{"compound": "the aqueous cleavage of the Si-O bond of Si(OH)-O at a corner of the prism Si6O9, on the edge between its two triangles, whose other corners bear H (a cluster model of SiO2) by F⁻", "system": "3 further explicit waters, etchant at 1 mol/L, associative path", "method": "ωB97M-V/SMD//B3LYP-D4", "remark": "this method missed its lab check", "Gibbs energy of the reactant complex relative to the separated reactants (25 °C) [kJ/mol]": 14.1, "Gibbs energy of the first transition state relative to the separated reactants (Si-F forms, 25 °C) [kJ/mol]": 38.2, "Gibbs energy of the intermediate relative to the separated reactants (adduct, 25 °C) [kJ/mol]": 12.4, "Gibbs energy of the second transition state relative to the separated reactants (Si-O breaks, 25 °C) [kJ/mol]": 59.0, "Gibbs energy of the product complex relative to the separated reactants (25 °C) [kJ/mol]": 17.2}
{"compound": "aqueous cleavage of the Ga-O bond of Ga(OH)2(H2O)-OZn(OH)(H2O)2 (a cluster model of an oxide of In, Ga, Zn or Sn, such as IGZO or ITO) by HF2⁻", "system": "extra explicit waters: 3, etchant: 1 M, path: new group binds to the metal first", "method": "r²SCAN-D4/SMD//B3LYP-D4", "remark": "this method missed its lab check; includes the metal's uptake of water; the metal may hold too few waters; forms with a further bridge, which can be much lower, were left out", "Gibbs energy of the reactant complex relative to the separated reactants (25 °C) [kJ/mol]": -31.1, "Gibbs energy of the first transition state relative to the separated reactants (Ga-F forms, 25 °C) [kJ/mol]": -15.5, "Gibbs energy of the intermediate relative to the separated reactants (with the bond whole and a new group other than water on the metal, 25 °C) [kJ/mol]": -25.9, "Gibbs energy of the second transition state relative to the separated reactants (Ga-O breaks, 25 °C) [kJ/mol]": -6.0, "Gibbs energy of the product complex relative to the separated reactants (25 °C) [kJ/mol]": -20.3}
{"compound": "Zr-O bond breaking by OH⁻(aq) in ZrO2 modeled as a ZrF3-OZr(OH)3 cluster", "system": "hydrolytic pathway, 1 M etchant, 3 added explicit waters", "method": "ωB97M-V/SMD//B3LYP-D4", "remark": "this method missed its lab check; includes the metal's uptake of water; the metal may hold too few waters; forms with a further bridge, which can be much lower, were left out", "Gibbs energy of the reactant complex relative to the separated reactants (25 °C) [kJ/mol]": -140.4, "Gibbs energy of the transition state relative to the separated reactants (Zr-O breaks, 25 °C) [kJ/mol]": -78.0, "Gibbs energy of the product complex relative to the separated reactants (25 °C) [kJ/mol]": -124.4}
{"compound": "Si-O bond breaking by NH2O⁻(aq) in SiO2 modeled as a SiF3-OSiH3 cluster", "system": "with 3 extra explicit water molecules and 1 M etchant, via an associative route", "method": "PBE0-D3(BJ)/SMD//B3LYP-D4", "remark": "this method missed its lab check", "Gibbs energy of the reactant complex relative to the separated reactants (25 °C) [kJ/mol]": 49.1, "Gibbs energy of the first intermediate relative to the separated reactants (adduct, 25 °C) [kJ/mol]": -41.1, "Gibbs energy of the second transition state relative to the separated reactants (Si-O forms and H transfer, 25 °C) [kJ/mol]": -19.8, "Gibbs energy of the second intermediate relative to the separated reactants (adduct, 25 °C) [kJ/mol]": -76.1, "Gibbs energy of the third transition state relative to the separated reactants (Si-N breaks, 25 °C) [kJ/mol]": -44.7, "Gibbs energy of the third intermediate relative to the separated reactants (adduct, 25 °C) [kJ/mol]": -77.2}
{"compound": "aqueous cleavage of the Ge-N bond of Ge(OH)3-NHGeH3 (a cluster model of germanium oxynitride) by H3PO4", "system": "with 3 extra explicit water molecules and 1 M etchant, via an associative route", "method": "PBE0-D3(BJ)/SMD//B3LYP-D4", "remark": "this method missed its lab check", "Gibbs energy of the reactant complex relative to the separated reactants (25 °C) [kJ/mol]": -12.8, "Gibbs energy of the first transition state relative to the separated reactants (Ge-O forms, 25 °C) [kJ/mol]": 1.3, "Gibbs energy of the intermediate relative to the separated reactants (adduct, 25 °C) [kJ/mol]": -27.6, "Gibbs energy of the second transition state relative to the separated reactants (Ge-N breaks, 25 °C) [kJ/mol]": 13.3, "Gibbs energy of the product complex relative to the separated reactants (25 °C) [kJ/mol]": -43.4}
{"compound": "aqueous cleavage of the Ge-Si bond of Ge(OSiH3)(SiH3)2-SiH3 (a cluster model of SiGe under its native oxide) by F⁻", "system": "with 3 extra explicit water molecules and 1 M etchant, via an associative route", "method": "ωB97M-V/C-PCM//B3LYP-D4", "remark": "this method missed its lab check", "Gibbs energy of the reactant complex relative to the separated reactants (25 °C) [kJ/mol]": 18.7, "Gibbs energy of the first intermediate relative to the separated reactants (adduct, 25 °C) [kJ/mol]": 23.8, "Gibbs energy of the second intermediate relative to the separated reactants (with the bond broken and a new group on the center, 25 °C) [kJ/mol]": 131.4, "Gibbs energy of the third transition state relative to the separated reactants (H transfer, 25 °C) [kJ/mol]": 137.0, "Gibbs energy of the product complex relative to the separated reactants (25 °C) [kJ/mol]": 8.4}
{"compound": "Si–N bond cleavage by aqueous OH⁻ in the silicon nitride cluster model Si(OH)3-NHSiF3", "system": "with 3 extra explicit water molecules and 1 M etchant, via an associative route", "method": "ωB97M-V/C-PCM//B3LYP-D4", "remark": "this method missed its lab check", "Gibbs energy of the reactant complex relative to the separated reactants (25 °C) [kJ/mol]": -26.4, "Gibbs energy of the first transition state relative to the separated reactants (Si-O forms and H transfer, 25 °C) [kJ/mol]": 27.6, "Gibbs energy of the first intermediate relative to the separated reactants (adduct, 25 °C) [kJ/mol]": -3.0, "Gibbs energy of the second transition state relative to the separated reactants (H transfer, 25 °C) [kJ/mol]": 54.4, "Gibbs energy of the second intermediate relative to the separated reactants (adduct, 25 °C) [kJ/mol]": 55.0, "Gibbs energy of the third transition state relative to the separated reactants (Si-N breaks, 25 °C) [kJ/mol]": 57.2}
{"compound": "the aqueous cleavage of the Si-H bond of Si(SiH3)(PH2)(OH)-H (a cluster model of silicon with phosphorus) by HF2⁻", "system": "3 further explicit waters, etchant at 1 mol/L, associative path", "method": "r²SCAN-D4/SMD//B3LYP-D4", "remark": "this method missed its lab check", "Gibbs energy of the reactant complex relative to the separated reactants (25 °C) [kJ/mol]": 14.8, "Gibbs energy of the first transition state relative to the separated reactants (Si-F forms, 25 °C) [kJ/mol]": 49.7, "Gibbs energy of the intermediate relative to the separated reactants (adduct, 25 °C) [kJ/mol]": 33.8, "Gibbs energy of the second transition state relative to the separated reactants (Si-H breaks and H transfer, 25 °C) [kJ/mol]": 38.9, "Gibbs energy of the product complex relative to the separated reactants (25 °C) [kJ/mol]": -81.9}